amorphous Ga-Zn mixed oxide with a molar Ga-to-Zn ratio of 1:2, O atom (bonded to 4 Zn; 3.76 Å from the defect) at an O vacancy holding one H (charge +1; as H on metal; the missing O was bonded to 1 Ga and 2 Zn; nearest metals Ga at 1.8 Å, Zn at 1.9 Å, Zn at 2.4 Å, Zn at 3.3 Å and Zn at 3.4 Å) by r²SCAN (remark: such values missed their lab check; a learned potential made the glass) → C_Q(¹⁷O) 4.24 MHz, quadrupole asymmetry parameter η 0.57